Computed values

gaseous PtI2, name: platinum diiodide / CCSD(T)//ωB97X-D3(BJ) (remark: not checked against measurements; includes a large, rough spin-orbit shift) / vertical ionization energy 9.29 eV
gaseous As4, name: tetraarsenic / PBE0-D3(BJ)//ωB97X-D3(BJ) / vertical ionization energy 8.82 eV / adiabatic ionization energy 8.35 eV
gaseous MoCl(PMe3)2, name: chlorobis(trimethylphosphine)molybdenum / r2SCAN-D4//ωB97X-D3(BJ) (remark: not checked against measurements) / vertical ionization energy 5.41 eV / adiabatic ionization energy 5.10 eV / vertical electron affinity 0.30 eV / adiabatic electron affinity 0.58 eV / anion vertical detachment energy 0.81 eV
gaseous phenol / r2SCAN-D4//ωB97X-D3(BJ) (remark: this method's mean absolute error is over its lab check's limit) / vertical ionization energy 8.41 eV